DFT results

When FeMnAs (P6̄2m, no. 189) is calculated with r2SCAN (remark: doubtful), the density of electronic states g(E) within roughly 0.2 eV on either side of the Fermi level is 0.375 states/eV per atom and the spin polarisation near the Fermi level is 37.82 %.

We ran r2SCAN+rVV10 on ReVS₂Te₂ (P6̄m2, no. 187) (biaxially strained by +1.5% in the (0001) plane, cell otherwise fixed) and found that its density of electronic states g(E) within roughly 0.2 eV on either side of the Fermi level is 0.623 states/eV per atom.

When sodium lanthanum titanate (NaLaTi₂O₆) (I4̄2m, no. 121) (biaxially strained by +2.4% in the (100) plane, cell otherwise fixed) is calculated with PBEsol, the strain-induced change in total energy is 17.27 meV atom⁻¹ and the average in-plane stress (tensile positive) is 9.609 GPa.

We ran PET-OMAD-S (machine-learned potential) on ordered Si₀.₅Ge₀.₂₅Sn₀.₂₅ (P3m1, no. 156) (-2.25% [11̄00] uniaxial strain) and found that its strain-induced change in total energy is 3.253 meV atom⁻¹ and its axial stress under uniaxial loading (tensile positive) is -1.952 GPa.